Pb₄S₃Se₂Sn [#139], -2% [110] uniaxial strain by PBEsol => volume 26.0 A^3/atom
Y3ScO6 [R3], +1.6% uniaxial strain along [0001] by revM11 => theoretical Eg 11.68 eV
Au₄MnNb₅ [#123] by PBEsol => DOS within ~0.2 eV of EF 0.936 states/eV per atom, Hill-averaged shear modulus GH 51.18 GPa, Hill-averaged Young's modulus 141.5 GPa, elastic stiffness c11 273.1 GPa, elastic stiffness c12 128.3 GPa, elastic stiffness c13 185.2 GPa
Mg₅TiZr₄ [#123], +1% (001) biaxial strain by HSE06 => theoretical Eg 0.00 eV
Eu₃Se₂Sn₂Te₃ [#12] by PBEsol => average distance from the Eu site to its 6 nearest neighbors 3.108 angstrom
Co₂GaPtSc₄ [#166] by LDA => DOS within ~0.2 eV of EF 0.722 states/eV per atom, largest atomic spin magnetic moment 0.000 μB
AuNb [#123], +2% (001) biaxial strain by PBEsol => DOS within ~0.2 eV of EF 0.782 states/eV per atom, mean Fermi speed 5.422 10⁵ m/s, strain energy 5.087 meV atom⁻¹, mean in-plane normal stress in the tension-positive convention 2.869 GPa
Au₃Ni₆PdSn₂ [#164] by SevenNet-0 (machine-learned potential) => elastic stiffness c11 215.7 GPa, elastic stiffness c12 157.2 GPa, elastic stiffness c13 134.0 GPa, elastic stiffness c33 218.2 GPa, elastic stiffness c44 14.64 GPa
AgSe₃SrY [#63], +1.5% (100) biaxial strain by HSE06 => theoretical Eg 2.22 eV
PbPd₈Sn₃ [#6], -1% [100] uniaxial strain by PBEsol => volume 16.7 A^3/atom
ScSi2 [Cmcm] by HSE06 => DOS within ~0.2 eV of EF 0.302 states/eV per atom, Hill-averaged shear modulus GH 78.67 GPa, Hill-averaged Young's modulus 185.9 GPa, polycrystalline Poisson's ratio ν (Hill average) 0.182, polycrystalline longitudinal sound velocity 7.749 km s⁻¹, shear sound speed (polycrystalline) 4.832 km s⁻¹
AgCuSe₄Y₂ [#12], C2/m ordered phase, 0% dissimilar pairs by optB88-vdW (remark: doubtful: it includes the strain energy of another functional's geometry) => total energy with respect to the Pm-ordered phase 5.242 meV atom⁻¹